HSE06 on r2SCAN geometries run on InGaZnO4 with an amorphous structure, O atom (bonded to 1 In, 2 Ga and 1 Zn; 3.25 Å from the defect) at an O vacancy holding one H (charge +1; as H on metal; the missing O was bonded to 2 In and 1 Zn; nearest metals In at 2.1 Å, In at 2.1 Å, Zn at 2.3 Å, Ga at 2.9 Å and Zn at 3.1 Å) (remark: such values missed their lab check; a learned potential made the glass; the structure isn't a minimum in HSE06) finished: ¹⁷O quadrupolar coupling constant C_Q = -2.64 MHz
HSE06 on r2SCAN geometries run on a-InZnO (In:Zn = 2:1), O atom (bonded to 3 In and 1 Zn; 3.76 Å from the defect) at an O vacancy (charge +2; the missing O was bonded to 3 In and 1 Zn; nearest metals In at 2.1 Å, In at 2.2 Å, Zn at 2.3 Å, In at 2.7 Å and Zn at 3.2 Å) (remark: such values missed their lab check; a learned potential made the glass; includes a lasting rearrangement of the glass; the sign means little, as η is near 1) finished: ¹⁷O quadrupolar coupling constant C_Q = 1.99 MHz